Calculated properties

- RuTi (Pm-3m), one Cl atom captured by the Ru monovacancy: RPBE on rescaled r²SCAN geometries (remark: not checked against measurements) log10 of the vacancy-to-host-atom ratio at which half of the chlorine is trapped at 100 °C -58.7, log10 of the vacancy-to-host-atom ratio at which half of the chlorine is trapped at 400 °C -33.0, log10 of the vacancy-to-host-atom ratio at which half of the chlorine is trapped at 800 °C -21.1
- CoSi (P213), Cl trapped at a vacancy of Si: RPBE on rescaled r²SCAN geometries (remark: not checked against measurements; the small cell strains the interstitial, raising its energy) log10 of the vacancy-to-host-atom ratio at which half of the chlorine is trapped at 100 °C -85.4, log10 of the vacancy-to-host-atom ratio at which half of the chlorine is trapped at 400 °C -47.5, log10 of the vacancy-to-host-atom ratio at which half of the chlorine is trapped at 800 °C -30.0
- TaB2 (P6/mmm), one Cl atom captured by the B monovacancy: r²SCAN (remark: not checked against measurements; the real crystal is probably full of vacancies, unlike this ideal one; the small cell strains the interstitial, raising its energy) log10 of the vacancy-to-host-atom ratio at which half of the chlorine is trapped at 100 °C -34.1, log10 of the vacancy-to-host-atom ratio at which half of the chlorine is trapped at 400 °C -19.4, log10 of the vacancy-to-host-atom ratio at which half of the chlorine is trapped at 800 °C -12.5